When benzenethiol adsorbed on a-HfO₂ with an OH site density of 6.7 sites/nm² (surface cell area 1.19 nm²) is calculated with optB88-vdW//r2SCAN+rVV10 (remark: not checked against measurements; one patch of a glass that a learned potential made), the molecular adsorption energy (negative if bound) is -1.11 eV.